Simulation summary

When MgLaCuP₂ (P3m1, No. 156) is calculated with LDA, the bulk elastic modulus is 89 GPa. We ran PBEsol on LaC₈ (P6/mmm, No. 191) and found that its bulk elastic modulus is 185 GPa. When CaGa2SiP2N2 (Fmm2) is calculated with SevenNet-0 (machine-learned potential), the bulk elastic modulus is 77 GPa. We ran r2SCAN+rVV10 on Mg2CdZnO4 (Pmmm) and found that its bulk elastic modulus is 170 GPa.